| compound | symmetry | system | theory | remark | average volume per atom [Å3/atom] |
|---|---|---|---|---|---|
| trigonal Fe2 Mn3 Pd1 | P3m1 | - | GGA-PBEsol | not the ground state; doubtful | 11.1 |
| orthorhombic As2 Hf1 Sn2 Zr1 | Pmma | - | r²SCAN | - | 21.6 |
| triclinic C₄H₈N₃O₄As | P1 | at 0.5 GPa | r2SCAN+D3(BJ) | - | 9.3 |
| cubic Ge1 Sn1 | F4̄3m | - | PET-OMAD-S (machine-learned potential) | - | 28.5 |
| monoclinic Ag1 Ir3 Ni1 | Cm | - | GGA-PBEsol | - | 13.9 |
| cubic Cr1 Fe1 Se6 Sr2 | Fm3̄m | at 4 GPa | MACE-MPA-0 (machine-learned potential) | - | 22.1 |
| tetragonal Ba1 Ca1 O2 | P4/nmm | - | r²SCAN | - | 18.7 |
| trigonal Co1 Pd2 Si4 Ti2 | P3̄m1 | -0.8% uniaxial strain along [11-20] | DFT-LDA | - | 14.8 |
| rhombohedral Bi3 Mg2 Rb1 Zn2 | R3̄m | - | GGA-PBEsol | - | 30.5 |
| rhombohedral B2 Bi5 Ga2 In1 | R3m | +2.4% biaxial strain in the (0001) plane | GGA-PBEsol | - | 29.1 |
| ScAg5As | P4/mmm | +2% biaxial strain in the (001) plane | SevenNet-l3i5 (machine-learned potential) | - | 20.1 |
| rhombohedral Br1 H1 S1 Ti1 | R3m | - | r2SCAN+D3(BJ) | - | 15.6 |